Computed values

Q: What does DFT (PBEsol) give for neutral N in an interstitial position in Sc₃Pt₂Ag₃ (P31m, #157) (24-site supercell)?
A: The density of states N(E) averaged over approximately EF ± 0.4 eV is 0.511 states/eV per atom.

Task: estimate the DFT (r2SCAN) result for LiH₂SeI (Pmma, #51).
Answer: lattice parameter a 7.444 Å, length of lattice vector b 4.306 Å and c 6.736 Å

Task: estimate the DFT (PBEsol) result for FrRbO₄ (C2/m, #12).
Answer: ΔEf -0.80 eV per atom

Task: estimate the WC result for double perovskite Ca₂CrSbO₆(010) surface (slab thickness = 11.0 Å).
Answer: conduction band minimum below the vacuum level 4.45 eV